Computed values

formula	space group	functional	energy of mixing from GaN and GaAs in the P63mc structure [meV/atom]
Ga2AsN	Cm	rev-vdW-DF2	179.8